We ran r2SCAN+rVV10 on polar orthorhombic (Pca21) HfO2 with La on 6.25% of the cation sites, Gd on 6.25% of the cation sites and compensating vacancies on 3.12% of the O sites (stress-free, one quasi-random Hf28La2Gd2O62 cell) and found that its average Born effective charge of La is 4.28 e, its average Born effective charge of Hf is 5.14 e, its average Born effective charge of Gd is 4.01 e and its average Born effective charge of O is -2.59 e. When an O atom (bonded to 3 In and 1 Zn; 2.98 Å from the defect) at interstitial H (charge +1; as a hydroxyl; nearest metals Zn at 2.4 Å, Zn at 2.5 Å, Ga at 2.6 Å, In at 2.8 Å and Zn at 2.8 Å) in a-InGaZnO4 (cooling rate 270 K/ps) is calculated with DFT (r2SCAN) (remark: not checked against measurements; a learned potential made the glass; includes a lasting rearrangement of the glass; without the cell's charged background, about 0.2 eV higher per unit of positive charge; with the core hole its sign may differ), the initial-state O 1s core-level shift (CLS) from the mean O binding energy in the defect-free film is 0.27 eV and the initial-state ΔBE(O 1s) vs. the same atom without the defect is -0.03 eV. We ran DFT (r2SCAN) on a freestanding 1.11-nm-thick (100)-oriented thin film of Ir1 Si1 (Pnma, No. 62) (12-atomic-layer slab, Si-terminated on both sides, unrelaxed spacing of 1.00 Å to the subsurface Ir layer) (remark: not checked against measurements) and found that its energy ΔE above the bulk crystalline phase (T = 0 K) is 0.440 eV/atom and its excess energy normalized by the nominal surface area at 0 K is 2.76 J m⁻². When the Cd–Au pair (neutral atoms, isolated) (energies in the center-of-mass system, collision at zero impact parameter, lowest state found) is calculated with scalar-relativistic LDA (remark: not checked against measurements), the r_min at 1 eV is 2.036 Å, the r_min at 3 eV is 1.932 Å, the r_min at 10 eV is 1.749 Å, the r_min at 30 eV is 1.531 Å, the r_min at 100 eV is 1.258 Å and the r_min at 300 eV is 1.003 Å.